Simulation summary

Calculations on Al on the Zn site (12-fold site) in Zn3Zr3N (Fd-3m) (substituted fraction x = 1/12) with vdW-DF-cx yield an electronic DOS in a window of about ±0.4 eV centered on the Fermi energy of 0.647 states/eV per atom.
With N12, we obtain for Zr2La2O5Te2 (I4/mmm) (remark: doubtful: it includes the strain energy of another functional's geometry) a heat of formation of -2.9 eV per atom.
Calculations on Sc on the Al site (6-fold site) in Al3Pt2 (P-3m1) (substituted fraction x = 1/18) with MVS yield an electronic DOS in a window of about ±0.4 eV centered on the Fermi energy of 0.207 states/eV per atom.
With r2SCAN meta-GGA, we obtain for the (110) Sc5Se4S surface (I4/m) (12.0 Å thick) a γ_surf of 0.7 J m-2.
Calculations on the (110) Cu2NiPd3 surface (P4/mmm) (6.2 Å thick) with PBEsol+DMFT yield a long-time d-shell moment in the paramagnet (maximum over sites) of 0.934 μB and a largest instantaneous d-shell moment m_inst of 1.047 μB.
With r²SCAN+D3(BJ)-ATM, we obtain for the (0001) In3Ti4 surface (P63/m) (11.8 Å thick) (remark: doubtful: it includes the strain energy of another functional's geometry) a γ_surf of 1.5 J m-2.
With r2SCAN meta-GGA, we obtain for a neutral Mg antisite on the In site in InNi3Mg2 (P63/mmc) (36-atom supercell, referenced to the pure elements) an E_form of 0.4 eV.
With r2SCAN meta-GGA, we obtain for the (11-20) Sc2N surface (P63mc) (8.0 Å thick) an electronic DOS in a window of about ±0.2 eV centered on the Fermi energy of 0.902 states/eV per atom.